First-principles data

YVS3 (Pnma) / hybrid DFT (HSE06) / theoretical E_g^dir 1.11 eV
tetragonal LiScOSe (I-4m2, no. 119) / DFT (r2SCAN) / theoretical E_g^dir 2.03 eV
orthorhombic BaMg2Ti2O7 (Imm2, no. 44) / hybrid DFT (HSE06) / theoretical E_g^dir 4.54 eV / theoretical band-gap energy (incl. SOC) 3.84 eV
tetragonal Rb2UO4 (rubidium uranate) (I4/mmm, no. 139) / hybrid DFT (HSE06) / theoretical E_g^dir 3.96 eV / theoretical band-gap energy (incl. SOC) 3.11 eV / theoretical smallest same-k valence-to-conduction gap with SOC 3.57 eV
cubic Fr2RbTlCl6 (Fm-3m, no. 225) / hybrid DFT (HSE06) / theoretical E_g^dir 3.91 eV / theoretical band-gap energy (incl. SOC) 3.78 eV / theoretical smallest same-k valence-to-conduction gap with SOC 3.90 eV
orthorhombic K2NiSe2 (Immm, no. 71) / hybrid DFT (HSE06) / theoretical E_g^dir 2.67 eV / theoretical band-gap energy (incl. SOC) 1.98 eV
Ba2Fe2O5 (P4/mmm) / hybrid DFT (HSE06) / theoretical E_g^dir 2.57 eV
orthorhombic Th2TiN4 (Cmce, no. 64) / hybrid DFT (HSE06) / theoretical E_g^dir 1.19 eV / theoretical band-gap energy (incl. SOC) 1.10 eV / theoretical smallest same-k valence-to-conduction gap with SOC 1.10 eV
Ag3SeAt (P21) / r²SCAN+rVV10 / theoretical E_g^dir 0.34 eV / theoretical band-gap energy (incl. SOC) 0.00 eV
monoclinic RbLiYCl5 (C2/c, no. 15) / hybrid DFT (HSE06) / theoretical E_g^dir 6.24 eV / theoretical band-gap energy (incl. SOC) 6.23 eV
BaSrCu2Sb2 (P-3m1) / hybrid DFT (HSE06) / theoretical E_g^dir 0.73 eV / theoretical band-gap energy (incl. SOC) 0.00 eV
hexagonal KEuO2 (P6_3/mmc, no. 194) / hybrid DFT (HSE06) / theoretical E_g^dir 3.59 eV
rhombohedral Eu2BN2I (R-3m, no. 166) / DFT (r2SCAN) / theoretical E_g^dir 0.39 eV / theoretical band-gap energy (incl. SOC) 0.09 eV
triclinic C5H18B9N (P-1, no. 2) / hybrid DFT (HSE06) / theoretical E_g^dir 3.69 eV / theoretical band-gap energy (incl. SOC) 3.69 eV
monoclinic TeSe2 (C2, no. 5) / hybrid DFT (HSE06) / theoretical E_g^dir 1.25 eV / theoretical band-gap energy (incl. SOC) 1.09 eV / theoretical smallest same-k valence-to-conduction gap with SOC 1.10 eV
tetragonal LiLa5Te8 (I-4, no. 82) / r²SCAN+rVV10 / theoretical E_g^dir 1.37 eV / theoretical band-gap energy (incl. SOC) 1.11 eV
tetragonal MgFeRhO4 (P4_122, no. 91) / hybrid DFT (HSE06) / theoretical E_g^dir 2.77 eV
monoclinic RbUTiO5 (C2/c, no. 15) / hybrid DFT (HSE06) / theoretical E_g^dir 3.82 eV
monoclinic Na3AgNp2Te6 (C2/m, no. 12) / r²SCAN+rVV10 / theoretical E_g^dir 0.54 eV / theoretical band-gap energy (incl. SOC) 0.46 eV
monoclinic Ag6SeS2 (C2/m, no. 12) / hybrid DFT (HSE06) / theoretical E_g^dir 1.02 eV / theoretical band-gap energy (incl. SOC) 0.71 eV
triclinic BaLaZnNbO6 (P1, no. 1) / hybrid DFT (HSE06) / theoretical E_g^dir 4.88 eV / theoretical band-gap energy (incl. SOC) 4.84 eV
Al2SiO5 (Pnnm) / GW (G0W0@r²SCAN) / theoretical E_g^dir 8.40 eV / quasiparticle residue at the top of the valence band 0.82 / quasiparticle weight at the conduction band minimum 0.88; vs measured: band gap 9.2 eV (andalusite, 300 K, normal-incidence specular reflectance)
monoclinic SrICl (P2_1/m, no. 11) / r²SCAN+rVV10 / theoretical E_g^dir 4.89 eV / theoretical band-gap energy (incl. SOC) 4.59 eV
CuAsBr (R-3m) / hybrid DFT (HSE06) / theoretical E_g^dir 0.06 eV / theoretical band-gap energy (incl. SOC) 0.00 eV